First-principles data

1. Tl2SeCl6 (space group #225): G0W0 from r2SCAN (with r2SCAN's spin-orbit coupling added) computed direct QP gap (G₀W₀+SOC) 4.04 eV, computed offset of the smallest direct gap above the band gap in G0W0 with SOC 0.25 eV
2. RbCl3 (space group #140): G0W0 from r2SCAN (with r2SCAN's spin-orbit coupling added) computed direct QP gap (G₀W₀+SOC) 5.09 eV, computed offset of the smallest direct gap above the band gap in G0W0 with SOC 0.00 eV
3. Na2Pb2O3 (space group #199): G0W0 from r2SCAN (with r2SCAN's spin-orbit coupling added) computed direct QP gap (G₀W₀+SOC) 1.82 eV, computed offset of the smallest direct gap above the band gap in G0W0 with SOC 0.01 eV
4. antifluorite K2PdCl6: G0W0 from r2SCAN (with r2SCAN's spin-orbit coupling added) computed direct QP gap (G₀W₀+SOC) 3.31 eV, computed offset of the smallest direct gap above the band gap in G0W0 with SOC 0.04 eV
5. Hg3Sb2Se6 (space group I-43m): G0W0 from r2SCAN (with r2SCAN's spin-orbit coupling added) computed direct QP gap (G₀W₀+SOC) 2.59 eV, computed offset of the smallest direct gap above the band gap in G0W0 with SOC 0.00 eV
6. SbTeCl (space group #156): G0W0 from r2SCAN (with r2SCAN's spin-orbit coupling added) computed direct QP gap (G₀W₀+SOC) 1.50 eV, computed offset of the smallest direct gap above the band gap in G0W0 with SOC 0.03 eV
7. HgCrO4 (space group #31): G0W0 from r2SCAN (with r2SCAN's spin-orbit coupling added) computed direct QP gap (G₀W₀+SOC) 3.76 eV, computed offset of the smallest direct gap above the band gap in G0W0 with SOC 0.18 eV
8. cubic CdO2 (space group Pa-3): G0W0 from r2SCAN (with r2SCAN's spin-orbit coupling added) computed direct QP gap (G₀W₀+SOC) 3.65 eV, computed offset of the smallest direct gap above the band gap in G0W0 with SOC 0.04 eV
9. RbMgPS4 (space group #23): G0W0 from r2SCAN (with r2SCAN's spin-orbit coupling added) computed direct QP gap (G₀W₀+SOC) 5.21 eV, computed offset of the smallest direct gap above the band gap in G0W0 with SOC 0.00 eV
10. Ba4Sb2O (space group #107): G0W0 from r2SCAN (with r2SCAN's spin-orbit coupling added) computed direct QP gap (G₀W₀+SOC) 1.38 eV, computed offset of the smallest direct gap above the band gap in G0W0 with SOC 0.00 eV
11. Sr2SbBr (space group #166): G0W0 from r2SCAN (with r2SCAN's spin-orbit coupling added) computed direct QP gap (G₀W₀+SOC) 1.85 eV, computed offset of the smallest direct gap above the band gap in G0W0 with SOC 0.00 eV
12. α-RbN3 (space group I4/mcm): G0W0 from r2SCAN (with r2SCAN's spin-orbit coupling added) computed direct QP gap (G₀W₀+SOC) 7.86 eV, computed offset of the smallest direct gap above the band gap in G0W0 with SOC 0.12 eV
13. Cs2AuF (space group Cmcm): G0W0 from r2SCAN (with r2SCAN's spin-orbit coupling added) computed direct QP gap (G₀W₀+SOC) 3.03 eV, computed offset of the smallest direct gap above the band gap in G0W0 with SOC 0.00 eV
14. RbBr2Cl (space group Pnma): G0W0 from r2SCAN (with r2SCAN's spin-orbit coupling added) computed direct QP gap (G₀W₀+SOC) 4.75 eV, computed offset of the smallest direct gap above the band gap in G0W0 with SOC 0.06 eV
15. Cs2RbKI4 (space group #166): G0W0 from r2SCAN (with r2SCAN's spin-orbit coupling added) computed direct QP gap (G₀W₀+SOC) 6.15 eV, computed offset of the smallest direct gap above the band gap in G0W0 with SOC 0.00 eV
16. RbBi2F7 (space group #35): G0W0 from r2SCAN (with r2SCAN's spin-orbit coupling added) computed direct QP gap (G₀W₀+SOC) 6.45 eV, computed offset of the smallest direct gap above the band gap in G0W0 with SOC 0.12 eV
17. CsTl3(TeO3)2 (space group #4): G0W0 from r2SCAN (with r2SCAN's spin-orbit coupling added) computed direct QP gap (G₀W₀+SOC) 4.16 eV, computed offset of the smallest direct gap above the band gap in G0W0 with SOC 0.00 eV
18. Cs2BiH (space group Cmcm): G0W0 from r2SCAN (with r2SCAN's spin-orbit coupling added) computed direct QP gap (G₀W₀+SOC) 1.86 eV, computed offset of the smallest direct gap above the band gap in G0W0 with SOC 0.28 eV
19. BaCdO2 (space group #63): G0W0 from r2SCAN (with r2SCAN's spin-orbit coupling added) computed direct QP gap (G₀W₀+SOC) 3.01 eV, computed offset of the smallest direct gap above the band gap in G0W0 with SOC 0.30 eV
20. GaSi3P (space group Pmn21): G0W0 from r2SCAN (with r2SCAN's spin-orbit coupling added) computed direct QP gap (G₀W₀+SOC) 1.57 eV, computed offset of the smallest direct gap above the band gap in G0W0 with SOC 0.06 eV
21. KBr3 (space group #58): G0W0 from r2SCAN (with r2SCAN's spin-orbit coupling added) computed direct QP gap (G₀W₀+SOC) 4.59 eV, computed offset of the smallest direct gap above the band gap in G0W0 with SOC 0.10 eV
22. Rb2NaBiF6 (space group Fm-3m): G0W0 from r2SCAN (with r2SCAN's spin-orbit coupling added) computed direct QP gap (G₀W₀+SOC) 7.70 eV, computed offset of the smallest direct gap above the band gap in G0W0 with SOC 0.13 eV
23. inverse perovskite LiSrH3 (space group Pm-3m): G0W0 from r2SCAN (with r2SCAN's spin-orbit coupling added) computed direct QP gap (G₀W₀+SOC) 5.13 eV, computed offset of the smallest direct gap above the band gap in G0W0 with SOC 1.19 eV
24. SrNb2O6 (space group #26): G0W0 from r2SCAN (with r2SCAN's spin-orbit coupling added) computed direct QP gap (G₀W₀+SOC) 3.67 eV, computed offset of the smallest direct gap above the band gap in G0W0 with SOC 0.03 eV
25. As2Te3 (space group #14): G0W0 from r2SCAN (with r2SCAN's spin-orbit coupling added) computed direct QP gap (G₀W₀+SOC) 1.62 eV, computed offset of the smallest direct gap above the band gap in G0W0 with SOC 0.14 eV
26. Na5LiB2P4 (space group #2): G0W0 from r2SCAN computed direct QP gap (G₀W₀+SOC) 3.41 eV, computed offset of the smallest direct gap above the band gap in G0W0 with SOC 0.10 eV
27. CsAuO2 (space group Cmcm): G0W0 from r2SCAN (with r2SCAN's spin-orbit coupling added) computed direct QP gap (G₀W₀+SOC) 4.41 eV, computed offset of the smallest direct gap above the band gap in G0W0 with SOC 0.35 eV